interstitial H in amorphous InGaZnO4 (cooled at 270 K/ps), 168-atom sample no. 8, Fermi level at the conduction band minimum, against ½H2 by HSE06 (relaxed in HSE06) (remark: a learned potential made the glass; the activation energy is too high, to judge by measurements) -> lowest formation energy plus long-range migration barrier (charge +1) 0.31 eV
amorphous SiO2 with 4.1×10¹⁴ OH/cm², reaction O-H* + HfCl4 → O-HfCl3* + HCl at a full inhibitor layer of benzotriazole (bound by benzotriazole + OH* → C6H4N3* + H2O; 2.1 per nm²), less one molecule per cell,, cell footprint 1.45 nm², gas pressure set to 10 Pa by transition-state theory on rev-vdW-DF2//r2SCAN+rVV10 (remark: not checked against measurements; one patch of a glass that a learned potential made; the reference layer relaxed to a lower form; the slab has a lower form; with estimated vibrations) -> log10 of the net rate per site in s⁻¹, ignoring competing reactions (150 °C) -0.3, log10 of the net rate per site in s⁻¹, ignoring competing reactions (250 °C) 0.3, log10 of the net rate per site in s⁻¹, ignoring competing reactions (350 °C) 0.3
tantalum monophosphide in I41md, unsupported (112) film with a thickness of 1.09 nm, made, asymmetric slab of 10 atomic layers, Ta-terminated top surface by RPBE on rescaled r2SCAN geometries (remark: not checked against measurements) -> excess energy over the bulk crystal (0 K) 0.375 eV/atom, excess energy per nominal surface area (0 K) 2.04 J/m²
diamond cubic elemental silicon, S_Si defect, 1 × 10²⁰ cm⁻³ defects in the +1 charge state, 1 unpaired electron each, excluding scattering by free carriers by HSE06 (partly with r2SCAN force constants) + T-matrix and Boltzmann transport (remark: the same calculation in r2SCAN missed its lab check on dopants that give free carriers; leaves out scattering by the defect's spin or reorientation; from a small supercell, whose images affect the defect strongly) -> lattice thermal conductivity at 300 K (with only the defect's mass change) 172 W/(m K), lattice thermal conductivity at 300 K (with only the defect's force-constant change) 65.7 W/(m K)
Ru2Al3 in I4/mmm, 0.2 at.% excess Ru by PBEsol + dilute-defect thermodynamics (remark: the same calculation in r2SCAN missed its lab check on diffusion in compounds; uses lower magnetic states in which it wasn't relaxed) -> effective activation energy at 300 °C of diffusion by the Al vacancy, formation plus migration (in the basal plane) 2.32 eV, effective activation energy at 300 °C of diffusion by the Ru vacancy, formation plus migration (in the basal plane) 5.61 eV, effective activation energy at 300 °C of diffusion by the Al antisite-vacancy pair, formation plus migration (in the basal plane) 8.92 eV, effective activation energy at 300 °C of diffusion by the Ru antisite-vacancy pair, formation plus migration (in the basal plane) 1.91 eV, effective activation energy at 300 °C of diffusion by the divacancy, formation plus migration (in the basal plane) 5.56 eV, effective activation energy at 300 °C of diffusion by the Al interstitial, formation plus migration (in the basal plane) 5.89 eV
free pair of neutral beryllium and sodium atoms, lowest state found, positive when the dipole vector (− to +) points toward Na by scalar-relativistic r2SCAN -> dipole moment (0.05 Å apart) 0.27 D, dipole moment (0.07 Å apart) -0.89 D, dipole moment (0.1 Å apart) -1.57 D, dipole moment (0.125 Å apart) -0.02 D, dipole moment (0.15 Å apart) -0.35 D, dipole moment (0.2 Å apart) -0.72 D
gas-phase dissociative ionization e⁻ + InMe(iPr) → InMe + iPr⁺ + 2 e⁻ by ωB97M-V//ωB97X-D3(BJ) (remark: not checked against measurements) -> thermochemical threshold energy at 0 K 7.95 eV
clean Co(0001) surface, surface Co atom (bonded to H and 9 Co; level with the adsorbate-free surface's top heavy atom; one of 2 alike) beside reacted SiHMe3 (split into C3H9Si (on Co) and H (on Co)), surface coverage 1.19 nm⁻² by r2SCAN+rVV10 (remark: other products may be lower) -> bond length Co-H 1.73 Å, shortest bond length Co-Co 2.40 Å, longest bond length Co-Co 2.50 Å
reaction MoH2Cp2* → MoH2(cyclo[CCHCHCHCH])(Cp)* + H* on Mo(110) precovered with 11.4 H per nm², surface cell area 1.75 nm² by harmonic transition-state theory on optB88-vdW//rev-vdW-DF2 (remark: the same calculation in rev-vdW-DF2 missed its lab check on clean surfaces' barriers; the barrier may be far too high, as the path may not begin at the reactant's lowest pose; may be too fast, as any rise to the separated fragments isn't counted) -> log10 of the reaction probability per collision from the gas (300 °C, if the layer doesn't block it) 0.0
gas-phase dissociation SiH2(iBu) → SiH(iBu) + H by PBE0-D3(BJ)//ωB97X-D3(BJ) (remark: not checked against measurements) -> bond dissociation energy at 0 K 2.95 eV
one Y atom on free-standing graphene with a four-atom hole (one C and its three neighbours) by HSE06+rVV10 on r2SCAN+rVV10 geometries (remark: not checked against measurements; leaving the opening costs more) -> barrier to pass through the sheet from its deepest site 1.05 eV
HCl adsorbed on fluorinated α-Al2O3(0001), with 15.3 bridging F per nm², coverage 0.73 per nm², intact by RPA+rSE@PBEsol//r2SCAN+rVV10 (remark: not checked against measurements) -> adsorption energy (negative if bound) -0.13 eV
the fourth intermediate in the aqueous cleavage of the Si-N bond of Si(NH2)2F-NHSiH3 (a cluster model of silicon nitride) by HF, 3 further explicit waters, etchant at 1 mol/L, associative path; at this point: adduct by ωB97M-V/SMD//B3LYP-D4 -> Si-N Wiberg bond order (bond to the leaving group) 0.46, intrinsic atomic orbital charge on the central Si 1.86 e, intrinsic atomic orbital charge on the leaving N -0.97 e, Si-O Wiberg bond order (new bond) 0.65
amorphous Ga2O3, Ga atom (neighbours O at 1.87, 1.91, 1.94, 1.96 and 2.05 Å; nearest metal Ga at 2.93 Å; 2.72 Å from the defect) at interstitial H (charge +1; as a hydroxyl; nearest metals Ga at 2.4 Å, Ga at 2.5 Å, Ga at 2.5 Å, Ga at 2.7 Å and Ga at 2.8 Å) by r2SCAN ΔSCF (remark: not checked against measurements; a learned potential made the glass; without the cell's charged background, about 0.2 eV higher per unit of positive charge) -> core-level Ga 2p binding-energy shift (relative to its element's mean in the defect-free film) 0.53 eV
gas-phase dissociation Sn(CH2SiMe3)Cl3 → Sn(CH2SiMe3)Cl2 + Cl by ωB97M-V//ωB97X-D3(BJ) (remark: not checked against measurements) -> bond dissociation energy at 0 K 3.78 eV
magnesium- and hafnium-codoped wurtzite AlN, with 8.33% and 8.33% of cation sites occupied, respectively, (0001) thin film under +2% biaxial strain, one quasirandom Al40Mg4Hf4N48 supercell by r2SCAN+rVV10 (remark: not checked against measurements) -> longitudinal sound speed along c at open circuit 8.75 km/s
gas-phase reaction Hf(CH3O)(MeCp)2(CH3) + Si(NH2)4 → Hf(NHSi(NH2)3)(MeCp)2(CH3) + CH3OH, second reactant: a molecular model of an amino group; surface modeled: silicon nitride by transition-state theory with Eckart tunneling on ωB97M-V//ωB97X-D3(BJ) (remark: not checked against measurements) -> log10 of the reaction probability per collision (100 °C, high-pressure limit) -15.6, log10 of the reaction probability per collision (200 °C, high-pressure limit) -13.9, log10 of the reaction probability per collision (300 °C, high-pressure limit) -12.7, log10 of the reaction probability per collision (400 °C, high-pressure limit) -11.9
HF on the clean bixbyite In2O3(111) surface, adsorbed without dissociation, 0.56/nm² by r2SCAN+rVV10 (remark: at best metastable, as a reacted form is lower in r2SCAN+rVV10) -> deformation energy of the surface 0.02 eV, deformation energy of the adsorbate 0.01 eV, interaction energy of the deformed adsorbate and surface -0.34 eV, nonlocal dispersion term of the adsorption energy -0.08 eV, zero-point energy change on adsorption 0.03 eV, highest harmonic wavenumber of the adsorbate 4025 cm-1
HfZrO4 in Pc, Mg on Hf's site, net spin 1 μB at charge -1 and 0 μB at charge -2 by HSE06 (remark: one charge is never the lowest (negative U)) -> mass-weighted displacement ΔQ between the charge states (-1/-2) 2.79 amu^½ Å, largest displacement of an atom between the charge states (-1/-2) 0.17 Å
bare (100) face of TiN, reaction SiMe3(NMe2) → SiMe3* + NMe2* (SiMe3(NMe2) = (dimethylamino)trimethylsilane), 1.16 nm² supercell by optB88-vdW//r2SCAN+rVV10 (remark: r2SCAN+rVV10 missed its lab check on barriers) -> activation barrier (from the adsorbed state) 1.29 eV, transition-state energy (relative to the separated reactants) 0.13 eV
NH2/NH-terminated amorphous Si3N4 (4.3 NH2/nm², 4.3 NH/nm²), reaction aniline → NHPh* + H* (by N-H scission, opening one of the surface's Si-N bonds), cell footprint 1.16 nm², gas pressure set to 10 Pa by transition-state theory on optB88-vdW//r2SCAN+rVV10 (remark: r2SCAN+rVV10 missed its lab check on sticking probabilities; its edge-sharing tetrahedra may be unusually reactive; one patch of a glass that a learned potential made; the adsorbed and transition states count from slightly different forms of the surface; the product can fall back, so it assumes a further step that takes 1 s; the slab has a lower form) -> log10 of the net rate per site in s⁻¹, ignoring competing reactions (150 °C) -8.1, log10 of the net rate per site in s⁻¹, ignoring competing reactions (250 °C) -7.1, log10 of the net rate per site in s⁻¹, ignoring competing reactions (350 °C) -7.9, log10 of the net rate per site in s⁻¹, ignoring competing reactions (450 °C) -8.7
nitrogen incorporated in place of oxygen in an amorphous In-Ga-O network (In-to-Ga ratio of 1 to 1), O site originally coordinated by Ga (1.81 Å) and two In (2.05 and 2.21 Å) by HISS (remark: a learned potential made the glass; not checked against measurements, and a related check on crystals missed; one site in one model) -> transition level below conduction band (+1/-1) 1.15 eV, transition level above valence band (+1/-1) 2.39 eV
CH3O* → CH3* + O* on Ru(10-15) by rev-vdW-DF2 -> C-O distance in the transition state (breaking bond) 1.87 Å, magnitude of the transition state's imaginary frequency (rigid slab) 661 cm-1, net Bader charge on the adsorbate in the transition state -0.58 e, zero-point correction to the forward barrier -0.11 eV
the reaction TiHI3* → TiI3* + H* on Al-terminated Al3Ti(110) by rev-vdW-DF2 (remark: this method puts whole depositions too far uphill) -> reaction energy (each species adsorbed separately) 0.27 eV